Calculated properties

tetragonal TaNi7As2 (100) surface (I4/mmm, #139), 5.5 Å slab by SOGGA => calculated band gap 0.00 eV
ScHfAu4, (010)-oriented film, ~9 Å thick ({100} of the parent tetragonal lattice) by DFT (r2SCAN) => work function 4.09 eV
orthorhombic BaMgAuGa2 (100) surface (Imm2, #44), 11.1 Å slab by DFT-PBEsol => density of states within about 0.2 eV of the Fermi level 0.689 states/eV per atom
monoclinic Rb2VF2Cl4 (110) surface (C2/m, #12), 5.6 Å slab by DFT (r2SCAN) => largest spin moment on one atom 0.802 μB
spinel Mg2VO4, Cr_V defect, 1/4 substitution by DFT (LDA) => density of states within about 0.4 eV of the Fermi level 0.357 states/eV per atom, spin polarisation near the Fermi level 98.27 %, net spin moment of the cell 4.998 μB, largest spin moment on one atom 1.992 μB
rhombohedral LuY2Fe3Co6 (R-3m, #166) by DFT (r2SCAN) => density 8.224 g/cm³, mean distance to the nearest neighbour 2.543 Å, lattice constant a 5.099 Å, lattice constant c 23.52 Å, mean distance from Fe to its 6 nearest neighbours 2.437 Å, mean distance from Co to its 6 nearest neighbours 2.493 Å
orthorhombic MgLu3Rh3Cu2 (Amm2, #38) by BEEF-vdW (remark: doubtful: it includes the strain energy of another functional's geometry) => formation energy -0.57 eV/atom
tetragonal Sr2CuCrO3S (100) surface (P4/nmm, #129), 5.8 Å slab by DFT-PBEsol => ionization energy 2.80 eV